Calculated properties

* triclinic Fe2InO6Sn [P1]: r2SCAN+U formation energy -1.76 eV/atom
* orthorhombic Co3Hf2 [Cmce]: r2SCAN formation energy -0.22 eV/atom
* Ba8PtAg2 [C2/m]: r2SCAN formation energy -0.28 eV/atom
* Y6CTe3Se2 [C2/m]: r2SCAN+rVV10 formation energy -1.62 eV/atom
* tetragonal B2LaN3Ni2Y2 [I4/mmm]: r2SCAN formation energy -1.23 eV/atom
* Ti6Co5Pd [Immm]: r2SCAN formation energy -0.40 eV/atom
* orthorhombic HfNbSi [Pnma]: r2SCAN formation energy -0.77 eV/atom
* monoclinic Au2BiCa8 [C2/m]: r2SCAN formation energy -0.53 eV/atom
* FeSb4O12 [P1]: r2SCAN+U formation energy -1.42 eV/atom
* hexagonal AuGe2In6 [P-62m]: r2SCAN formation energy 0.01 eV/atom
* orthorhombic HfNiSi [Pnma]: r2SCAN formation energy -0.91 eV/atom
* hexagonal AgMgP [P6_3/mmc]: r2SCAN formation energy -0.20 eV/atom
* LiTlSrBr4 [P21/m]: r2SCAN+rVV10 formation energy -1.77 eV/atom
* CdHPO3 [R-3]: r2SCAN formation energy -1.68 eV/atom
* monoclinic C16H14N2O [P2_1/m]: r2SCAN+rVV10 formation energy -0.06 eV/atom
* monoclinic Ag4Ca3Ga2 [C2/m]: r2SCAN formation energy -0.35 eV/atom
* monoclinic Ga2Mg8Ni [C2/m]: r2SCAN formation energy -0.09 eV/atom
* Ac5O4(SeO3)2Cl3 [C2/m]: r2SCAN formation energy -2.84 eV/atom
* Ca3Pd4Sb2 [C2/m]: r2SCAN formation energy -0.86 eV/atom
* rhombohedral Al9Ba5 [R-3m]: r2SCAN formation energy -0.28 eV/atom
* orthorhombic HfMn2O8Ta [Cmmm]: r2SCAN+U formation energy -2.72 eV/atom
* rhombohedral CrMn2O6Ta [R3]: r2SCAN+U formation energy -2.53 eV/atom
* orthorhombic Co2MoRu [Pmm2]: r2SCAN formation energy 0.12 eV/atom
* Hf2ZrNiPd3As4 [Pm]: r2SCAN formation energy -0.85 eV/atom
* cubic FeRhTaZn [F-43m]: r2SCAN formation energy -0.28 eV/atom
* trigonal CInNTi3 [P-3m1]: r2SCAN formation energy -1.17 eV/atom
* orthorhombic AgF8GeLi2 [Cmmm]: r2SCAN formation energy -2.51 eV/atom
* Mn4AuSiC2 [P-6m2]: r2SCAN formation energy -0.10 eV/atom
* orthorhombic AuRbTe3Th [Cmcm]: r2SCAN+rVV10 formation energy -1.16 eV/atom
* trigonal FeO6RhSb [P-31c]: r2SCAN+U formation energy -1.36 eV/atom
* C14H13NO4S [P21]: r2SCAN+rVV10 formation energy -0.24 eV/atom
* monoclinic Cl3GdLa [C2/m]: r2SCAN+rVV10 formation energy -2.22 eV/atom